Computed values

Crystal  Symmetry  Method  Result  experiment
Li₂SeO₄·H₂O  P2₁  r²SCAN+rVV10  net spin moment 0.00 μ_B/atom  -
antifluorite potassium chloroplatinate  -  r2SCAN meta-GGA  density 3.43 g/cc; cohesive energy 3.15 eV per atom  density 3.499 g/cm³ (cubic, 297 K)
Li2FeGaO4  I-42m  HSE06 hybrid DFT  net spin moment 0.00 μ_B/atom  -
Mn₂LiF₇  C2/c  r²SCAN+U  density 3.63 g/cc; energy relative to the most stable decomposition products 13 meV atom⁻¹  -
RbFe(SeO3)(SeO4)  R-3m  r²SCAN+U  site magnetic moment (max.) 3.99 μB; magnetization 0.00 T; E(lowest non-FM order) − E(FM) -17 meV per magnetic atom  -
Au₄Cu₃MnCs  Cm  r2SCAN meta-GGA  formation enthalpy -0.11 eV per atom  -
CuCs₂O₂  P4₂/mbc  r2SCAN meta-GGA  theoretical VBM–CBM gap 0.60 eV  -
OH₃Cl  R3m  DFT (PBE)  net spin moment 0.00 μ_B/atom  -
GaY  I4₁/amd  r2SCAN meta-GGA  density 5.53 g/cc; energy relative to the most stable decomposition products 5 meV atom⁻¹; cohesive energy 4.24 eV per atom; DOS at E_F 0.51 per eV per atom  -
Co₃FeSc₃Lu  R3̄m  r2SCAN meta-GGA  formation enthalpy -0.14 eV per atom  -
Hf3Ge2O10  P-1  DFT (PBE)  net spin moment 0.00 μ_B/atom  -
K3NaRu2O8  P-3m1  r2SCAN meta-GGA  formation enthalpy -1.48 eV per atom  -